Calculated properties

BaMgIn3 (space group I-4m2), -0.5% biaxial strain in the (001) plane by r²SCAN+D3(BJ)-ATM+SOC -> average DOS within approximately ±0.2 eV of the Fermi level 0.296 states/eV per atom, energy difference ΔE with respect to the unstrained lattice 0.344 meV per atom, mean in-plane stress σ∥ (positive = tensile) -0.413 GPa
BaCoNiP2 (space group I-4m2) by r2SCAN -> average DOS within approximately ±0.2 eV of the Fermi level 0.576 states/eV per atom, spin polarization ratio near the Fermi energy 13.39 %, max. atomic spin moment ms 1.126 μ_B
Pt2Si (space group I4/mmm), -2.4% biaxial strain in the (100) plane by WC -> average DOS within approximately ±0.2 eV of the Fermi level 0.301 states/eV per atom, avg. Fermi velocity vF 8.631 10⁵ m/s
Ca3AgMg2 intermetallic (space group P4/mmm, tetragonal), at the lattice parameters of Ca3AgIn2 by LDA -> average DOS within approximately ±0.2 eV of the Fermi level 0.790 states/eV per atom
CrTiCN (space group R3m, rhombohedral), external pressure of 7.5 GPa by HSE06 -> average DOS within approximately ±0.2 eV of the Fermi level 0.135 states/eV per atom, spin polarization ratio near the Fermi energy 39.19 %, max. atomic spin moment ms 2.532 μ_B
HfV5 (space group Cmmm) by HSE06 -> average DOS within approximately ±0.2 eV of the Fermi level 1.127 states/eV per atom
BaMgSiSn2 (space group I-4m2, tetragonal) by PBEsol+SOC -> average DOS within approximately ±0.2 eV of the Fermi level 0.315 states/eV per atom
NbTiAl intermetallic (space group Imma, orthorhombic) by PBEsol -> average DOS within approximately ±0.2 eV of the Fermi level 0.884 states/eV per atom, shear modulus (VRH average) 76.53 GPa, Young's modulus (Voigt–Reuss–Hill average) 194.2 GPa, ħω_p (directional average) 3.923 eV, orientation-averaged ρλ product 10.87 10⁻¹⁶ Ω m², νH 0.269